Computed values

RhSi (rhodium silicide) (Pnma), H hopping between interstitial positions, highest saddle point on the [010] migration path, H adjacent to 1 Rh and 2 Si by r2SCAN => shortest hydrogen-rhodium distance 1.63 Å, shortest hydrogen-silicon distance 1.95 Å, H offset from the nearest ideal Rh position 1.63 Å, jump length of H 1.45 Å